Calculated properties

Calculations on Pt incorporated on the C sublattice in 4H-carborundum (4H phase, neutral defect at the cubic (k) C site, averaged over crystal directions) with HSE06 (partly with r2SCAN force constants) + T-matrix and Boltzmann transport (remark: the same calculation in r2SCAN missed its lab check; from a small supercell, whose images affect the defect strongly) yield a phonon thermal conductivity at room temperature and a defect density of 1 × 10¹⁷ cm⁻³ of 465 W/(m K), a κ_ph (T = 300 K, n_def = 1 × 10¹⁸ cm⁻³) of 426 W/(m K), a lattice thermal conductivity at room temperature for a defect concentration of 1 × 10¹⁹ cm⁻³ of 297 W/(m K) and a 300 K lattice thermal conductivity at a defect density of 1E20 cm-3 of 116 W/(m K).